Computed values

We ran DFT (r2SCAN) on a (010) film of AlCu (about 8 Å thick (on the ordered crystal's own axes), with In for the outermost Al) and found that its near-Fermi-level density of states (DOS, window half-width ≈ 0.2 eV) is 0.400 states/eV per atom.
We ran DFT (PBEsol) on a (101) film of Au2SiTe4 (about 10 Å thick (on the ordered crystal's own axes), with Se for the outermost Te) and found that its calculated band gap E_g is 0.00 eV.
When a (110)-oriented surface of CoGaGe (F-43m) (9.8 Å film) is calculated with BEEF-vdW (remark: doubtful: it includes the strain energy of another functional's geometry), the E_surf is 1.08 J m-2.
We ran v2-sregTM on a titanium-for-zirconium substitution in ZrCo₂Al (Fm-3m) (1 in 8) and found that its near-Fermi-level density of states (DOS, window half-width ≈ 0.4 eV) is 0.405 states/eV per atom, its spin polarization near the Fermi level is 83.51 %, its total magnetization of the cell is 8.004 Bohr magnetons and its maximum site-projected spin moment is 0.683 Bohr magnetons.
We ran hybrid DFT (HSE06) on La substituting for Sr in LiSr3IrO6 (R-3c) (1 in 12) (remark: doubtful: the cells may differ in a second way, such as a distortion that only some of them made, so their differences needn't come from the stated change) and found that its near-Fermi-level density of states (DOS, window half-width ≈ 0.4 eV) is 0.064 states/eV per atom and its spin polarization near the Fermi level is -99.97 %.
We ran SOGGA on ZrB₂ (P-3m1) and found that its near-Fermi-level density of states (DOS, window half-width ≈ 0.4 eV) is 0.096 states/eV per atom.
When a neutral Sr vacancy in Sr2LaTaO6 (P21/c) (40-atom cell) is calculated with hybrid DFT (HSE06), the avg. 1NN radial relaxation around the defect (+ outward, − inward) is 0.333 Å and the largest displacement of a host atom is 1.334 Å.
When Ta₄CoAl (P4/mcc) is calculated with EAM (force field), the volume is 16.7 Å3/atom.
We ran hybrid DFT (HSE06) on a (10-11)-oriented surface of Zr₁₀Ga₆N (P-31m) (8.7 Å film) and found that its calculated band gap E_g is 0.00 eV.
When a neutral lanthanum-site vacancy in LaRu₂In₂B (P4/mmm) (24-atom cell, from the pure elements) is calculated with MACE-MPA-0 (machine-learned potential), the formation enthalpy is 2.43 eV.
When a (11-20)-oriented surface of WB₂ (R-3m) (9.0 Å film) is calculated with BLYP, the vacuum work function is 4.65 eV.
We ran DFT (PBEsol) on a neutral rubidium-site vacancy in RbCrI₃ (P-1) (30-atom cell, from the pure elements) and found that its formation enthalpy is 2.16 eV.
When the (10-10) surface of Sc3Cu4Si2 (P-62m) (16.4 Å film) is calculated with WC, the near-Fermi-level density of states (DOS, window half-width ≈ 0.2 eV) is 0.568 states/eV per atom.
We ran hybrid DFT (HSE06) on the (110) surface of Pt3PdNi4 (P4mm) (9.5 Å film) (remark: doubtful: the cells may be in different spin or electronic states, so their differences needn't come from the stated change) and found that its near-Fermi-level density of states (DOS, window half-width ≈ 0.2 eV) is 0.299 states/eV per atom, its spin polarization near the Fermi level is -16.21 % and its maximum site-projected spin moment is 1.393 Bohr magnetons.
We ran BEEF-vdW on MgCe (Pm-3m) and found that its near-Fermi-level density of states (DOS, window half-width ≈ 0.2 eV) is 3.778 states/eV per atom and its mean Fermi velocity ⟨v_F⟩ is 0.878 10⁵ m/s.
When a (110)-oriented surface of Y₃Cu₄Si₂ (C2/m) (7.6 Å film) is calculated with DFT (r2SCAN), the average nearest-neighbor distance ⟨d_NN⟩ is 2.539 Å, the distance between the top and bottom atomic planes of the slab is 6.259 Å and the separation of the closest pair of atoms is 2.298 Å.
We ran SevenNet-l3i5 (machine-learned potential) on TiCu₅ (F-43m) and found that its Hill shear modulus is 51.91 GPa, its modulus of elasticity (Hill average) is 140.7 GPa, its elastic constant C11 is 215.5 GPa, its elastic constant C12 is 135.6 GPa, its elastic constant C44 is 61.88 GPa and its ν (Hill average) is 0.355.
When Cu8In3Sn (P3m1) is calculated with DFT (r2SCAN), the near-Fermi-level density of states (DOS, window half-width ≈ 0.4 eV) is 0.253 states/eV per atom.
When Ca₂Au₃Ga₄Al (P-4m2) is calculated with BEEF-vdW, the near-Fermi-level density of states (DOS, window half-width ≈ 0.4 eV) is 0.411 states/eV per atom.
We ran hybrid DFT (HSE06) on BaSrPt (P3m1) (remark: doubtful) and found that its mean Fermi velocity ⟨v_F⟩ is 4.481 10⁵ m/s.
When a (100)-oriented surface of Sr₂MgIn₂ (P4/mbm) (11.9 Å film) is calculated with r2SCAN+D3(BJ), the vacuum work function is 2.55 eV.
When a nickel-for-palladium substitution (site 1 of 4) in PtPd₉Zn₂ (P4/mmm) (1 in 36) is calculated with DFT (PBEsol) (remark: doubtful), the spin polarization near the Fermi level is -4.12 % and the total magnetization of the cell is 1.637 Bohr magnetons.
When a nickel-for-cobalt substitution in LaCoC₂ (Amm2) (1 in 8) is calculated with DFT (r2SCAN), the substitutional energy is -0.39 eV.
We ran DFT (r2SCAN) on a neutral niobium-on-rhodium antisite in Nb₂RhAu₂ (Immm) (35-atom cell) and found that its near-Fermi-level density of states (DOS, window half-width ≈ 0.4 eV) is 0.770 states/eV per atom.
We ran hybrid DFT (HSE06) on a neutral aluminum-site vacancy (site 2 of 2) in Sc₂GaAl₂N₅ (Imm2) (50-atom cell, from the pure elements) (remark: doubtful: it includes the strain energy of another functional's geometry) and found that its formation enthalpy is 9.16 eV.
We ran DFT (PBEsol) on a slab cut parallel to the (110) plane of BaY₂Ag₃ (about 8 Å thick (on the ordered crystal's own axes), with Eu for the outermost Ba) and found that its vacuum work function is 3.15 eV.
When a (110)-oriented surface of RhPtNiAl₃ (P4mm) (8.3 Å film) is calculated with DFT (PBEsol), the near-Fermi-level density of states (DOS, window half-width ≈ 0.2 eV) is 0.475 states/eV per atom.
We ran MACE-MPA-0+D3(BJ) (machine-learned potential) on a neutral tellurium-site vacancy (site 1 of 3) in Sb₂SSeTe (P1) (30-atom cell, from the pure elements) and found that its formation enthalpy is 1.04 eV.
When ScAl₂N₃ (P-6m2) is calculated with B3PW91, the calculated widest band gap in the vicinity of the Fermi level is 4.043 eV and the calculated HOMO-LUMO gap is 4.043 eV.
We ran HISS on Nb₃Ag₂ (I4/mmm) and found that its near-Fermi-level density of states (DOS, window half-width ≈ 0.2 eV) is 0.509 states/eV per atom.
When a hafnium-for-molybdenum substitution in Mo₂C (P-31m) (1 in 18) is calculated with DFT (r2SCAN), the near-Fermi-level density of states (DOS, window half-width ≈ 0.4 eV) is 0.586 states/eV per atom.
When AgCu₂Al₅ (Cm) is calculated with DFT (r2SCAN), the near-Fermi-level density of states (DOS, window half-width ≈ 0.4 eV) is 0.268 states/eV per atom.